Calculated properties

Within r²SCAN0, LiFeZrSnO6 (R3) (remark: not the ground state; doubtful: it includes the strain energy of another functional's geometry) is found to have a mixing enthalpy with respect to R3 LiFeSn2O6 and R3 LiFeZr2O6 of 19.16 meV/atom.